DFT results

K5TlCl6 (space group C2/m) by r²SCAN+rVV10 -> mean atomic volume 30.6 Å^3/atom
Ag2SbTe3 (space group Immm) by r²SCAN+rVV10 -> mean atomic volume 26.4 Å^3/atom
Sr2Pd3PtSb4 (space group P-4m2) by r2SCAN -> mean atomic volume 23.4 Å^3/atom
Sc5Cu4Ag (space group P4/mmm) by r2SCAN -> mean atomic volume 17.5 Å^3/atom
La3ZnAl (space group Cmcm) by r2SCAN -> mean atomic volume 29.4 Å^3/atom
CaGa2SnO6 (space group R3) by r2SCAN -> mean atomic volume 11.2 Å^3/atom
SrPd6Cu6 (space group Immm) by r2SCAN -> mean atomic volume 14.6 Å^3/atom
Sr2UPuN4 (space group P2/m) by r2SCAN -> mean atomic volume 16.6 Å^3/atom
Ba4EuPd3O12 (space group C2/m) by r2SCAN -> mean atomic volume 14.9 Å^3/atom
Ce3AgS6 (space group Cmc21) by r2SCAN -> mean atomic volume 24.0 Å^3/atom
Sr2AgN (space group R-3m) by r²SCAN+rVV10 -> mean atomic volume 24.5 Å^3/atom
Ba5Zn2Sn (space group I4/mcm) by r2SCAN -> mean atomic volume 41.7 Å^3/atom